DFT results

PBEsol predicts that Rb2KAu3As2 in R-3m (at 2 GPa) has a mean atomic volume of 27 Å³ per atom.